DFT results

When intermetallic La$_{2}$Ru$_{2}$Al (space group C2/c) is calculated with TM, the formation enthalpy is -0.31 eV atom⁻¹.

When KN$_{2}$O$_{2}$SF$_{5}$ (space group P2$_{1}$/m) is calculated with DD-RSH-CAM, the calculated widest gap in the density of states around E$_{F}$ is 9.103 eV and the calculated HOMO-LUMO energy gap ΔE$_{HL}$ is 9.103 eV.

When the (10$\bar{1}$0) face of intermetallic Mg$_{6}$IrPd$_{2}$ (space group P$\bar{3}$m1) (7.9 Å thick layer) is calculated with r2SCAN+SOC, the work function φ is 3.77 eV.

When the neutral Cd vacancy (site 1 of 4) in Cd$_{2}$ZnS$_{2}$Te (space group P3m1) (relative to the pure elements, supercell of 36 atoms) is calculated with OFR2 (remark: doubtful: it includes the strain energy of another functional's geometry), the energy of formation is 3.62 eV.

When Nb substituting for Cr in MgCoCrS4 (space group Imma) (1 in 4) is calculated with r2SCAN, the unit cell dimension a is 7.104 Å, the unit-cell edge length b is 7.153 Å, the lattice parameter c is 9.926 Å, the ⟨d⟩ from the doped site to its 6 NNs is 2.489 Å and the relative change in mean atomic volume is 1.605 %.

When the (100) face of lithium europium oxide LiEuO$_{2}$ (space group Pnma) (5.6 Å thick layer) is calculated with r2SCAN, the surface energy γ is 1.14 J m-2.

When Pb-site Ga (8-fold site) in orthorhombic lead zirconate (1 of 8 replaced) is calculated with r2SCAN, the net μ$_{spin}$ per cell is 1 μ_B and the maximum spin magnetic moment on a single atom is 0.183 μ_B.

We ran PBEsol on the tantalum bismuth gallium carbide Ta$_{7}$BiGa$_{4}$C$_{4}$ (space group P$\bar{6}$m2) (intermediate pair configuration) (remark: doubtful) and found that its E$_{int}$ of the pair (< 0 for attraction) is -0.627 eV.

When Zn-site Co in ZnTe (zinc telluride) (1 of 27 replaced) is calculated with BEEF-vdW, the calculated widest gap in the density of states around E$_{F}$ is 0.530 eV and the calculated HOMO-LUMO energy gap ΔE$_{HL}$ is 0.530 eV. Measurements on undoped ZnTe (F-43m) find a band gap of 2.26 eV (298 K).

We ran OFR2 on the (100) face of francium silver fluoride FrAgF$_{5}$ (space group C2/m) (13.3 Å thick layer) (remark: doubtful: it includes the strain energy of another functional's geometry) and found that its surface energy γ is 0.13 J m-2.

We ran HISS on the (010) face of strontium zinc fluoride SrZn$_{2}$F$_{6}$ (space group C2/m) (6.0 Å thick layer) and found that its calculated minimum direct band gap is 7.838 eV.

When the (010) face of ordered BeHg$_{0.5}$Zn$_{0.5}$Se$_{2}$ (space group Cm) (9.7 Å thick layer) is calculated with r2SCAN+D3(BJ), the surface energy γ is 0.40 J m-2.